Simulation summary

Compound; Space group; Case; Functional; Result
La₂PdGe₂; No. 12; (010) slab, film thickness 4.4 Å; vdW-DF3-opt1; average DOS within approximately ±0.2 eV of the Fermi level 0.652 states/eV per atom
TaRh₈; No. 139; -; WC; average DOS within approximately ±0.2 eV of the Fermi level 1.153 states/eV per atom
Pd4Al; P213; (001) surface, 6.6 Å film; PBEsol; average DOS within approximately ±0.2 eV of the Fermi level 0.690 states/eV per atom
V₇Ru; No. 139; (100) slab, film thickness 10.5 Å; AM05; average DOS within approximately ±0.2 eV of the Fermi level 1.148 states/eV per atom
Pd₂Cu₇; No. 162; (112̄0) slab, film thickness 6.8 Å; HSE06; average DOS within approximately ±0.2 eV of the Fermi level 0.283 states/eV per atom
Zr₃TiMo₂N₆; No. 12; (100) slab, film thickness 15.5 Å; HSE06; average DOS within approximately ±0.2 eV of the Fermi level 0.409 states/eV per atom
Hf₂Ni₄ZnIn; No. 164; (101̄0) slab, film thickness 3.6 Å; r2SCAN; average DOS within approximately ±0.2 eV of the Fermi level 0.841 states/eV per atom
ZrRh₂; -; (100) film, roughly 11 Å in thickness, outermost Rh sites occupied by Ru; PBEsol; average DOS within approximately ±0.2 eV of the Fermi level 0.893 states/eV per atom
HfNiAuAl; No. 164; (101̄0) slab, film thickness 7.3 Å; TM; average DOS within approximately ±0.2 eV of the Fermi level 0.670 states/eV per atom
Fe₃As; No. 194; (0001) slab, film thickness 6.3 Å; r2SCAN+rVV10; "average DOS within approximately ±0.2 eV of the Fermi level 0.599 states/eV per atom; spin polarisation in the vicinity of the Fermi level -49.99 %; maximum site-projected spin moment 3.054 μB"
Ni2As; Fm-3m; (111) surface, 12.5 Å film; SOGGA; average DOS within approximately ±0.2 eV of the Fermi level 0.919 states/eV per atom
Ni₇Cu₃; No. 12; -; r2SCAN; "average DOS within approximately ±0.2 eV of the Fermi level 0.876 states/eV per atom; spin polarisation in the vicinity of the Fermi level -64.94 %; maximum site-projected spin moment 0.666 μB"